According to HSE06, Al_B in h-BN in P63/mmc (at the measured lattice, charge -1, spin 1/2, about Cs symmetry, nucleus: B with 3 N at 1.49 to 1.50 Å, with the most spin) (remark: this charge is never the stable one) has a quadrupole coupling eQVzz/h of ¹¹B of 1.44 MHz, a field-gradient asymmetry η of 0.20, a net spin on the atom (in its Voronoi cell) of 0.329 electrons, a net s spin on the atom (in its PAW sphere) of 0.016 electrons and a net p spin on the atom (in its PAW sphere) of 0.139 electrons.